DFT results

According to PET-OMAD-S (machine-learned potential), tetragonal Ta2CuPtPd12 (space group I4/mmm) has a formation energy of -0.35 eV per atom.

At the LDA level, cubic HfMnIrRh (space group F-43m) shows a net magnetic moment of 1.18 μB per atom.

At the PBEsol level, a neutral Rh-on-Zr antisite in HfZrMoRh (space group F-43m) (32-atom cell, from the pure elements) shows a formation energy of 0.95 eV.

According to r2SCAN+rVV10, the neutral point defect Va_Cr in rhombohedral CrAuF6 (space group R-3) (32-atom cell) has a calculated widest gap near the Fermi level of 0.553 eV and a calculated gap between filled and empty levels of 0.061 eV.

According to HSE06, a (1 0 0)-oriented monoclinic Pb5CdS6 surface (space group C2/m) (10.1 Å film) has an electron affinity of 4.17 eV.

At the optB88-vdW level, a sheet of WVS4 (space group Pmma) (1 layer) (remark: doubtful: it includes the strain energy of another functional's geometry) shows a formation energy of -0.97 eV per atom.

At the DD-r2SCANH level, the point defect Sn_Si (site 3 of 7) in monoclinic Ge5Si7 (space group Pm) (1 in 14) shows a calculated widest gap near the Fermi level of 0.959 eV and a calculated gap between filled and empty levels of 0.959 eV.

At the r²SCAN level, tetragonal TaTiMn4Al2 (space group P4/mmm) (remark: doubtful) shows a net magnetic moment of 1.18 μB per atom.